DFT results

Within TM, the Ag(Rh) defect in Rh2ScSi2 (I4/mmm) (substitution level 1/10) is found to have a density of electronic states g(E) within roughly 0.4 eV on either side of the Fermi level of 0.468 states/eV per atom.

Zn substituting for Cu in Ba2RhCu2 (R-3m) (1 in 14) was studied in r²SCAN, where its density of electronic states g(E) within roughly 0.4 eV on either side of the Fermi level equals 0.790 states/eV per atom.

Within vdW-DF3-opt2, Cu3SrGe2 (C2/m) is found to have a density of electronic states g(E) within roughly 0.4 eV on either side of the Fermi level of 0.406 states/eV per atom.

Within GGA-PBEsol, the neutral V(Ba) defect (9-fold site) in Sc2Ba3O7 (I4/mmm) (supercell of 60 atoms) (remark: doubtful: a missing or small moment may come from starting with too little spin, or none) is found to have a density of electronic states g(E) within roughly 0.4 eV on either side of the Fermi level of 0.994 states/eV per atom.

Al4NiPtCo2 (R-3m) was studied in TM, where its density of electronic states g(E) within roughly 0.4 eV on either side of the Fermi level equals 0.334 states/eV per atom, its spin polarisation in the vicinity of the Fermi level equals 3.84 % and its max. atomic spin moment ms equals 1.018 μB.

Ag2InSe2S (Cc) was studied in DFT-LDA, where its density of electronic states g(E) within roughly 0.4 eV on either side of the Fermi level equals 0.521 states/eV per atom.

The neutral H(i) defect in La10Ge3As3 (P31m) (supercell of 48 atoms) was studied in v2-sregTM, where its density of electronic states g(E) within roughly 0.4 eV on either side of the Fermi level equals 0.929 states/eV per atom.

Within r2SCAN-L, Au4In3Sn2Sb (P3m1) is found to have a density of electronic states g(E) within roughly 0.4 eV on either side of the Fermi level of 0.385 states/eV per atom.

Ag2GeTe3 (Cm) was studied in DFT-LDA, where its density of electronic states g(E) within roughly 0.4 eV on either side of the Fermi level equals 0.289 states/eV per atom.

Within BEEF-vdW, the neutral N(i) defect in Hf2ScBa3O9 (P-3m1) (supercell of 30 atoms) (remark: doubtful: the average over energy may be far from the value at the Fermi level itself, and can even change the other way) is found to have a density of electronic states g(E) within roughly 0.4 eV on either side of the Fermi level of 0.091 states/eV per atom.

Within DFT-LDA, MoMnFeAl (P4mm) is found to have a density of electronic states g(E) within roughly 0.4 eV on either side of the Fermi level of 0.648 states/eV per atom.

Within r²SCAN, the neutral V(In) defect (next to 2 As and 2 Sb) in In2B2As3Sb (Cm) (supercell of 48 atoms) is found to have a density of electronic states g(E) within roughly 0.4 eV on either side of the Fermi level of 0.067 states/eV per atom.

Within HSE, PtFe4Hf (F-43m) is found to have a density of electronic states g(E) within roughly 0.4 eV on either side of the Fermi level of 0.527 states/eV per atom, a spin polarisation in the vicinity of the Fermi level of -31.25 % and a max. atomic spin moment ms of 2.883 μB.

Within r²SCAN, the Pb(Al) defect in AlMn (P4/mmm) (substitution level 1/16) is found to have a density of electronic states g(E) within roughly 0.4 eV on either side of the Fermi level of 0.506 states/eV per atom, a spin polarisation in the vicinity of the Fermi level of -39.26 %, a cell spin magnetic moment of 41.3 μB and a max. atomic spin moment ms of 2.726 μB.

NaCl-type GaTe was studied in r2SCAN-L (remark: doubtful), where its density of electronic states g(E) within roughly 0.4 eV on either side of the Fermi level equals 0.479 states/eV per atom.

TiNb2Cu (P4mm) was studied in HSE12, where its density of electronic states g(E) within roughly 0.4 eV on either side of the Fermi level equals 0.656 states/eV per atom.